First-principles data

| Formula | Space group | Case | Theory | Result | expt. |
|---|---|---|---|---|---|
| SbBr3 | Pnma, No. 62 | - | r2SCAN+rVV10 | mass density 4.52 g/cm3; cohesion energy 2.47 eV per atom | SbBr3 (phase not stated): density = 4.35 g/cm³ (298 K), cohesive energy = 2.25 eV per atom (heats of formation) |
| antiperovskite Cr3GaN | - | treated as non-magnetic | DFT (r2SCAN) | mass density 7.29 g/cm3; cohesion energy 3.73 eV per atom; density of states at the Fermi level 0.991 per eV per atom | - |
| Mn5(SO4)6 | P-1, No. 2 | - | DFT (r2SCAN) | maximum on-site magnetic moment 4.27 μB; saturation magnetization 0.00 T; ferromagnetic stabilization energy relative to the lowest competing magnetic order -6 meV per magnetic atom | - |
| half-Heusler LiZnAs | F-43m | - | r2SCAN+rVV10 | volume 17 Å3/atom | - |
| Na2CdGe2S6 | Cc | - | r2SCANh | calculated band gap Eg 3.5 eV | - |
| Ta4VC5 | I4/mmm | - | DFT (r2SCAN) | mass density 12.82 g/cm3; energy above the lowest-energy combination of other phases 30 meV atom⁻¹; cohesion energy 8.10 eV per atom; density of states at the Fermi level 0.38 per eV per atom | - |
| MgZrN2 | R-3m, No. 166 | - | the RPA on formation and cohesion (on PBE's orbitals) | RPA energy of formation ΔEf -1.50 eV per atom; E_coh (RPA) 5.72 eV per atom | - |
| YZrAsSe | R3m, No. 160 | - | DFT (r2SCAN) | mass density 6.19 g/cm3; energy above the lowest-energy combination of other phases 111 meV atom⁻¹; cohesion energy 5.42 eV per atom; density of states at the Fermi level 0.50 per eV per atom | - |